Calculated properties

PET-OMat-S (machine-learned potential) predicts that Mg3La3Pt2Zn [P-62m] has a G$_{VRH}$ of 23.27 GPa, an E$_{VRH}$ of 61.44 GPa, a second-order elastic constant C$_{11}$ of 81.22 GPa, a second-order elastic constant C$_{12}$ of 35.55 GPa, a second-order elastic constant C$_{13}$ of 49.29 GPa and a second-order elastic constant C$_{33}$ of 86.14 GPa.
DFT-PBEsol predicts that ordered Zr$_{0.5}$Ti$_{0.5}$PtSi [R3m] has a G$_{VRH}$ of 70.00 GPa, an E$_{VRH}$ of 185.1 GPa, a second-order elastic constant C$_{11}$ of 278.5 GPa, a second-order elastic constant C$_{12}$ of 124.7 GPa and a second-order elastic constant C$_{13}$ of 117.6 GPa.
SevenNet-0 (machine-learned potential) gives Fe9Co2Ni [P4/mmm] a G$_{VRH}$ of 45.75 GPa, an E$_{VRH}$ of 127.8 GPa, a second-order elastic constant C$_{11}$ of 327.7 GPa, a second-order elastic constant C$_{12}$ of 106.9 GPa, a second-order elastic constant C$_{13}$ of 194.2 GPa and a second-order elastic constant C$_{33}$ of 215.3 GPa.
PET-MAD-S 1.6 (machine-learned potential) gives scheelite-type CaMoO4 [I41/a] a G$_{VRH}$ of 39.27 GPa, an E$_{VRH}$ of 102.0 GPa, a second-order elastic constant C$_{11}$ of 146.7 GPa, a second-order elastic constant C$_{12}$ of 67.20 GPa, a second-order elastic constant C$_{13}$ of 51.42 GPa and a second-order elastic constant C$_{33}$ of 128.5 GPa. In the lab, it shows a shear modulus of 39.84 GPa (293 K, Hill average from single-crystal elastic constants), a Young's modulus of 103 GPa, a C11 of 144 GPa (single crystal, 293 K), a C12 of 66.4 GPa (single crystal), a C13 of 47 GPa (powellite, single crystal, 298 K) and a C33 of 126 GPa (single crystal, 293 K).
SevenNet-0 (machine-learned potential) predicts that ordered Mg$_{1.5}$Cd$_{0.5}$Ag [P4/mmm] (remark: doubtful: it relaxed to a cell whose proportions differ from the given one's by over 8%) has a G$_{VRH}$ of 9.60 GPa, an E$_{VRH}$ of 27.10 GPa, a second-order elastic constant C$_{11}$ of 55.20 GPa, a second-order elastic constant C$_{12}$ of 51.53 GPa, a second-order elastic constant C$_{13}$ of 48.92 GPa and a second-order elastic constant C$_{33}$ of 54.89 GPa.
SevenNet-0 (machine-learned potential) gives Ta$_{2}$GaC [R$\bar{3}$m] a G$_{VRH}$ of 52.15 GPa, an E$_{VRH}$ of 142.2 GPa, a second-order elastic constant C$_{11}$ of 229.9 GPa, a second-order elastic constant C$_{12}$ of 118.9 GPa, a second-order elastic constant C$_{13}$ of 153.5 GPa and a second-order elastic constant C$_{33}$ of 276.1 GPa.
DFT-PBEsol gives MgB$_{2}$Te$_{4}$ [I4/m] a G$_{VRH}$ of 15.55 GPa, an E$_{VRH}$ of 39.36 GPa, a second-order elastic constant C$_{11}$ of 42.82 GPa, a second-order elastic constant C$_{12}$ of 20.05 GPa, a second-order elastic constant C$_{13}$ of 7.67 GPa and a second-order elastic constant C$_{33}$ of 105.8 GPa.
PET-OMat-S (machine-learned potential) predicts that TaCu [Pm$\bar{3}$m] has a G$_{VRH}$ of 25.21 GPa, an E$_{VRH}$ of 72.34 GPa, a second-order elastic constant C$_{11}$ of 188.4 GPa, a second-order elastic constant C$_{12}$ of 183.5 GPa, a second-order elastic constant C$_{44}$ of 72.70 GPa and a Voigt-Reuss-Hill Poisson ratio ν$_{VRH}$ of 0.435.
SevenNet-0 (machine-learned potential) predicts that rock-salt AgCl [Fm$\bar{3}$m] has a G$_{VRH}$ of 2.28 GPa, an E$_{VRH}$ of 6.72 GPa, a second-order elastic constant C$_{11}$ of 41.79 GPa, a second-order elastic constant C$_{12}$ of 38.47 GPa, a second-order elastic constant C$_{44}$ of 2.83 GPa and a Voigt-Reuss-Hill Poisson ratio ν$_{VRH}$ of 0.472. Experiment gives it a shear modulus of 7.1 GPa, a Young's modulus of 19.98 GPa (face centered cubic), a C11 of 59.85 GPa (NaCl type, single crystal, 300 K), a C12 of 36.2 GPa (single crystal, 293 K, ultrasonic), a C44 of 6.16 GPa (rock-salt, single crystal, 300 K) and a Poisson's ratio of 0.413 (rock salt, 300 K, Hill average of single-crystal constants, ultrasonic pulse).
DFT-PBEsol gives Nb5Ni2 [I4/mmm] (remark: doubtful) a G$_{VRH}$ of 44.10 GPa, an E$_{VRH}$ of 123.0 GPa, a Voigt-Reuss-Hill Poisson ratio ν$_{VRH}$ of 0.395, an aggregate compressional wave velocity V$_{P}$ of 5.341 km s⁻¹, a transverse elastic wave velocity in the polycrystal of 2.230 km s⁻¹ and a Debye temperature from elastic constants of 300.8 K.
MACE-MPA-0 (machine-learned potential) predicts that Co$_{3}$In$_{2}$ [P4/mmm] has a G$_{VRH}$ of 53.78 GPa, an E$_{VRH}$ of 142.1 GPa, a second-order elastic constant C$_{11}$ of 168.2 GPa, a second-order elastic constant C$_{12}$ of 119.2 GPa, a second-order elastic constant C$_{13}$ of 113.3 GPa and a second-order elastic constant C$_{33}$ of 163.4 GPa.
PET-OMat-S (machine-learned potential) predicts that Cr8Ir [I4/mmm] has a G$_{VRH}$ of 99.85 GPa, an E$_{VRH}$ of 260.2 GPa, a second-order elastic constant C$_{11}$ of 364.6 GPa, a second-order elastic constant C$_{12}$ of 159.4 GPa, a second-order elastic constant C$_{13}$ of 133.0 GPa and a second-order elastic constant C$_{33}$ of 399.4 GPa.
SevenNet-0 (machine-learned potential) predicts that Cs2SnH5F [I4mm] has a G$_{VRH}$ of 7.33 GPa, an E$_{VRH}$ of 18.53 GPa, a second-order elastic constant C$_{11}$ of 25.74 GPa, a second-order elastic constant C$_{12}$ of 8.93 GPa, a second-order elastic constant C$_{13}$ of 7.91 GPa and a second-order elastic constant C$_{33}$ of 18.21 GPa.
r²SCAN+D3(BJ) predicts that GeTeS$_{4}$ [P2/m] (on the lattice of SnTeS4) has a G$_{VRH}$ of 16.50 GPa, an E$_{VRH}$ of 39.73 GPa and a Voigt-Reuss-Hill Poisson ratio ν$_{VRH}$ of 0.204.
CHGNet 0.3.0 (machine-learned potential) predicts that BaCoNi$_{3}$O$_{8}$ [R$\bar{3}$m] (on the lattice of CaCoNi3O8) has a G$_{VRH}$ of 19.92 GPa, an E$_{VRH}$ of 57.43 GPa, a second-order elastic constant C$_{11}$ of 226.0 GPa, a second-order elastic constant C$_{12}$ of 132.2 GPa, a second-order elastic constant C$_{13}$ of 139.0 GPa and a second-order elastic constant C$_{33}$ of 200.9 GPa.
SevenNet-0 (machine-learned potential) predicts that PbSnZnSe3 [P21/m] has a G$_{VRH}$ of 7.11 GPa, an E$_{VRH}$ of 19.19 GPa, a Voigt-Reuss-Hill Poisson ratio ν$_{VRH}$ of 0.350, an aggregate compressional wave velocity V$_{P}$ of 2.288 km s⁻¹, a transverse elastic wave velocity in the polycrystal of 1.101 km s⁻¹ and a Debye temperature from elastic constants of 119.1 K.